First-principles data

| formula | space group | system | functional | remark | result |
|---|---|---|---|---|---|
| YCuS₂ | No. 62 | Cr substitutional on Cu | r2SCAN with HSE06 band edges | - | transition level above valence band (+2/+1) 0.42 eV; transition level below conduction band (+2/+1) 2.25 eV; transition level above valence band (+1/0) 1.06 eV; transition level below conduction band (+1/0) 1.61 eV; transition level above valence band (0/-1) 2.65 eV; transition level below conduction band (0/-1) 0.02 eV |
| Na6MgS4 | P63mc | S vacancy, site 2b at 1/3 2/3 0.06, in the growth that favours it most | r2SCAN with HSE06 band edges | further charges may be stable | formation energy with Fermi level at valence band top (charge +2) -3.34 eV; formation energy with Fermi level at valence band top (charge +1) -1.45 eV; formation energy with Fermi level at valence band top (charge 0) 1.17 eV |
| IrSbP | P21/c | interstitial H, in the growth that favours it most | r2SCAN with HSE06 band edges | - | formation energy with Fermi level at valence band top (charge +1) 1.16 eV; formation energy with Fermi level at valence band top (charge 0) 2.42 eV; formation energy with Fermi level at valence band top (charge -1) 3.33 eV |
| ordered Mg₀.₂₅Hg₀.₂₅Zn₀.₅Se(110) | No. 121 | terminated by Zn₂Se₂ over MgHgSe₂, from the bulk band edges | HSE | - | electron affinity 4.40 eV |
| tetragonal ZrO₂ | - | Tb substitutional on Zr, in the growth that favours it most | r2SCAN with HSE06 band edges | - | formation energy with Fermi level in mid gap -0.07 eV |
| TaON | No. 12 | F substitutional on O, site 4i at 0.14 0 0.51 | HSE | further charges may be stable | transition level above valence band (+1/0) 3.36 eV; transition level below conduction band (+1/0) 0.01 eV |
| Zr₂NbZn(001) | No. 123 | terminated by Zr over Nb | r²SCAN | - | work function 3.21 eV |
| AgZnInSe3 | Cm | Zn vacancy, in the growth that favours it most | r2SCAN+rVV10 with HSE06 band edges | further charges may be stable | formation energy with Fermi level in mid gap 0.81 eV |